First-principles data

At the rVV10 level, Mo$_{2}$TiS$_{5}$Se (space group Cm, no. 8) shows a bulk modulus B$_{0}$ of 47 GPa.
At the PET-OMat-S (machine-learned potential) level, LiCdSeI (space group R3m, no. 160) shows a bulk modulus B$_{0}$ of 27 GPa.
At the DFT-PBEsol level, K$_{2}$Na$_{4}$BiAs (space group Pmm2, no. 25) shows a bulk modulus B$_{0}$ of 14 GPa.
At the MACE-MPA-0+D3(BJ) (machine-learned potential) level, LuScGe2O7 (space group C2) shows a bulk modulus B$_{0}$ of 143 GPa.
According to PET-MAD-S 1.6 (machine-learned potential), ordered InP$_{0.75}$As$_{0.25}$ (space group P3m1, no. 156) has a bulk modulus B$_{0}$ of 63 GPa.
According to DFT-PBEsol, Sr$_{2}$MnMgO$_{2}$Se$_{2}$ (space group Cm, no. 8) has a bulk modulus B$_{0}$ of 59 GPa.
At the DFT-PBEsol level, ordered Pt$_{2}$Ge$_{0.5}$Si$_{0.5}$ (space group P4/mmm, no. 123) shows a bulk modulus B$_{0}$ of 213 GPa.
According to DFT-PBEsol, SnPbTi2O6 (space group P4mm) has a bulk modulus B$_{0}$ of 74 GPa.